Computed values

the Σ3 (110)/(114)[1-10] asymmetric tilt grain boundary in bcc Mo | r²SCAN | minimum Mo-Mo internuclear distance: 2.47 Å